CsRb$_{3}$Pd$_{2}$H$_{4}$ [Amm2]; N12; conduction-band effective mass: 0.35 m_e
Ca$_{3}$ZnMnO$_{6}$ [R$\bar{3}$c], In$_{\mathrm{Zn}}$, 1 out of 4; vdW-DF (remark: not the ground state); M$_{tot}$ per cell: 11 μ_B; largest atomic spin magnetic moment: 2.467 μ_B